## OH-terminated amorphous SiO₂ (4.1 OH nm⁻²), band of the O-H stretch of hydrogen-bonded OH bonded to Si (the higher in wavenumber of 2 such; one mode per cell) at the reacting site before the step O-H* + SiMe3(OMe) → O-SiMe2(OMe)* + CH4, 1.5 nm² per periodic cell
rev-vdW-DF2 results
remark: one small patch, and a learned potential made the glass
average length of the bonds undergoing the stretching vibration: 0.985 angstrom

## otherwise H-covered Si(110), band of the antisymmetric Ge-H stretch of GeH3 bonded to Ge (2 modes per cell) at the reacting site after the step Ge2H6(g) → GeH3* + GeH3* (at two bonded surface atoms (bare Ge and bare Ge)), 1.3 nm² cell
r2SCAN+rVV10 results
remark: the product may have lower forms
average length of the bonds undergoing the stretching vibration: 1.532 angstrom
longitudinal Cartesian force constant between the bonded atoms: 15.5 eV/Å²

## hydroxylated monoclinic HfO2(-111), with 2.3 terminal OH and 2.3 bridging OH per nm², band of the Mo-O stretch of OH bonded to Hf and Mo (one mode per cell) at the reacting site after the step O-MoF5* + H2O → O-MoF4(OH)* + HF (earlier: MoF6 binds at O-H and loses F as HF), 1.3 nm² cell
rev-vdW-DF2 results
remark: other bonds also changed, which the equation doesn't show; the product may have lower forms
average length of the bonds undergoing the stretching vibration: 2.019 angstrom

## amorphous Si₃N₄ surface terminated with 4.3 NH₂ and 4.3 NH groups per nm², band of the antisymmetric C-H stretch of CH3 bonded to N (the 3rd highest in wavenumber of 3 such; 3 modes per cell) at the reacting site after the step N-H* + Hf(NMe2)4 → N-Hf(NMe2)3* + HNMe2, 1.2 nm² per periodic cell
rev-vdW-DF2 results
remark: one small patch, and a learned potential made the glass; the product may have lower forms
average length of the bonds undergoing the stretching vibration: 1.112 angstrom